Calculated properties

[DFT-HSE06] 4H-SiC (space group P63mc), C on Si's site next to Mg on Si's site, 4H polytype, charge 0, spin 1, on the hexagonal site of Si and the quasi-cubic site of Si, about C1 symmetry, nucleus: Si with 4 C at 1.86 to 1.89 Å, 1.86 Å from the atom with the most spin (remark: the ground state is unsure; the isotropic part lacks core polarization): isotropic hyperfine constant a(²⁹Si) = 16.3 MHz, anisotropic part b of the silicon-29 hyperfine interaction (where A∥ = a + 2b) = 0.38 MHz
[LAK on r²SCAN geometries] non-crystalline Ga-Zn oxide of metal composition Ga:Zn = 2:1, O atom (bonded to 3 Ga; 2.59 Å from the defect) at an O vacancy holding one H (charge +1; as H on metal; the missing O was bonded to 2 Ga and 1 Zn; nearest metals Zn at 1.9 Å, Ga at 2.0 Å, Ga at 2.5 Å, Ga at 3.1 Å and Ga at 3.2 Å) (remark: such values missed their lab check; a learned potential made the glass): ¹⁷O C_Q = 5.25 MHz
[rev-vdW-DF2] Ru(CH2CHCHCH2)(CO)3* → Ru(CH2CHCHCH)(CO)3* + H* on Ru(0001) precovered with 7.5 NH/nm², 1.59 nm² cell (remark: this method missed its lab check on clean surfaces' barriers; the layer has a lower arrangement that the search missed; it binds differently on the clean surface): ΔETS relative to the clean surface (gas-phase reference for both) = 1.55 eV
[DFT-r2SCAN] Ga-site vacancy close to the SiO2/GaN(1-100) interface, 1.5 Å into the GaN from interface 2, at a site bonded to 4 N (remark: one site in one model; shallow levels aren't counted; the defect moves or rebonds away from this site): thermodynamically stable charge state for EF at the GaN valence band maximum = 3 e, lowest-energy charge state with the Fermi level at the GaN CBM = -3 e
[DFT-r2SCAN] non-crystalline In-Zn oxide of metal composition In:Zn = 1:5, O atom (bonded to 1 In and 3 Zn; 2.75 Å from the defect) (the higher in coupling of 2 such) at an O vacancy holding two H (charge 0; as two H on metals; the missing O was bonded to 4 Zn; nearest metals Zn at 1.9 Å, Zn at 1.9 Å, Zn at 2.3 Å, Zn at 2.4 Å and Zn at 3.1 Å) (remark: such values missed their lab check; a learned potential made the glass): ¹⁷O C_Q = 2.38 MHz, EFG asymmetry parameter η = 0.56
[r²SCAN+rVV10] initially clean Ag(111) after adsorption of 3.5 O atoms per nm², reaction H2O(g) → O(surface) + H2(g), 0.86 nm² cell (remark: this method missed its lab check): mean differential reaction energy over the range from zero to this coverage = 1.88 eV
[transition-state theory with Eckart tunneling on PBE0-D3(BJ)//ωB97X-D3(BJ)] the gas-phase silylation Ir(EtCp)(CO)2 + SiH4 → Ir(SiH3)(CO)2 + EtCpH, EtCpH: 1-ethylcyclopentadiene (remark: not checked against measurements): log₁₀ of the rate coefficient in cm³ molecule⁻¹ s⁻¹ at 100 °C in the high-pressure limit = -29.6, log₁₀ of the rate coefficient in cm³ molecule⁻¹ s⁻¹ at 200 °C in the high-pressure limit = -26.3, log₁₀ of the rate coefficient in cm³ molecule⁻¹ s⁻¹ at 300 °C in the high-pressure limit = -24.1, log₁₀ of the rate coefficient in cm³ molecule⁻¹ s⁻¹ at 400 °C in the high-pressure limit = -22.5
[G0W0@ωB97X-D3(BJ)//ωB97X-D3(BJ)] gaseous Zn(OSiMe3)2, name: bis(trimethylsiloxo)zinc: EB of occupied level 1 (numbered from the HOMO, degenerate levels grouped) = 10.1 eV
[BEEF-vdW on rescaled rev-vdW-DF2 geometries] single Mg-for-Ta substitution 3.3 Å deep in the N-terminated ε-TaN(10-11) slab (remark: the same calculation in rev-vdW-DF2 missed its lab check on pure metals): reaction energy ΔE for host + Mg(s) → Mg-substituted host + Ta(s) = 1.81 eV
[RPBE//rev-vdW-DF2] the reaction TiF4* → TiF3* + F* on Si/Ti-terminated C54-TiSi2(131) (axes a < b < c) (remark: the barrier may be too low, as DFT didn't follow the whole path): forward activation barrier from the adsorbed reactant = 0.21 eV, apparent activation barrier, referenced to the gas-phase reactant = -1.38 eV
[DFT-r2SCAN] C interstitial near the amorphous HfO2/amorphous InGaZn4O7 interface, 0.4 Å into the amorphous HfO2 from interface 2, bonded to 3 O at charge +4, bonded to 2 O + 1 Zn at charge +2 (remark: one site in one model; not converged with the cell's size; its depth differs with its charge; the same calculation in HSE06 missed its lab check): defect effective U parameter centered on charge state +3 = -1.89 eV
[DFT-r2SCAN] A-type lanthanum(III) oxide, (Sr_La–Zr_La) defect complex, charge 0: Q_O (Bader, single atom at r = 1.3 Å from the defect centre) = -1.36 e, Q_O (Bader, single atom at r = 1.7 Å from the defect centre) = -1.37 e, O Bader charge (mean of 2 atoms, 2.9 Å from defect centre) = -1.36 e, O Bader charge (mean of 2 atoms, 3.1 Å from defect centre) = -1.39 e, Q_La (Bader, single atom at r = 3.2 Å from the defect centre) = 2.09 e, O Bader charge (mean of 2 atoms, 3.5 Å from defect centre) = -1.45 e